## ordered GaSe0.75S0.25 in P3m1, trigonal
rev-vdW-DF2 results
electron effective mass m*: 0.15 m_0

## MoSi2-type Au2Al, pressurized to 16 GPa
r2SCAN results
atomic volume: 15.0 Å^3/atom

## KZnWNbO6 in F-43m
PBE results
electronic DOS in a window of about ±0.2 eV centered on the Fermi energy: 0.305 states/eV per atom

## MgZnTe2 in P3m1, +1.5% biaxial strain in the (11-20) plane
revPBE results
elastic strain energy: 2.998 meV per atom
average in-plane normal stress (+ tensile, − compressive): 0.972 GPa

## Mg2TiO4 in P4122, -4.5% biaxial strain in the (001) plane
PET-OMat-S (machine-learned potential) results
atomic volume: 10.6 Å^3/atom

## In2AsP in P21/m
PBE results
atomic volume: 28.4 Å^3/atom

## half-Heusler ScNiSb
r2SCAN results
atomic volume: 18.8 Å^3/atom

## InGaO3 in R-3, rhombohedral
PW91 results
electron effective mass m*: 0.17 m_0